{"compound": "amorphous In-Ga oxide (In:Ga = 1:5)", "system": "Ga atom (bonded to 5 O; 4.00 Å from the defect) at an O vacancy with one H 3.2 Å away (charge -1; as H on metal; the missing O was bonded to 3 Ga; the metals nearest to the vacant site are Ga at 1.6 Å, In at 1.8 Å, Ga at 2.1 Å, Ga at 3.1 Å and Ga at 3.4 Å)", "method": "DFT-r2SCAN", "remark": "not checked against measurements; a learned potential made the glass; metals trap two of the electrons, and in HSE06 such forms are almost never as stable as charge +1; without the cell's charged background, about 0.2 eV higher per unit of positive charge; with the core hole its sign may differ", "initial-state Ga 1s binding-energy shift (relative to its element's mean in the defect-free film) [eV]": -0.22, "initial-state Ga 1s binding-energy shift (relative to the same atom without the defect) [eV]": -0.27}
{"compound": "a-Ga2O3", "system": "Ga atom (with a share of the trapped electrons; neighbours O at 1.88, 1.90, 2.06 and 2.08 Å; nearest metal Ga at 2.41 Å; 3.46 Å from the defect) at interstitial H (charge -1; as a hydroxyl; nearest metals Ga at 2.4 Å, Ga at 2.6 Å, Ga at 2.6 Å, Ga at 2.7 Å and Ga at 2.8 Å)", "method": "DFT-r2SCAN", "remark": "not checked against measurements; a learned potential made the glass; metals trap two of the electrons; includes a lasting rearrangement of the glass; without the cell's charged background, about 0.2 eV higher per unit of positive charge; with the core hole its sign may differ", "initial-state Ga 1s binding-energy shift (relative to its element's mean in the defect-free film) [eV]": -0.34, "initial-state Ga 1s binding-energy shift (relative to the same atom without the defect) [eV]": 0.14}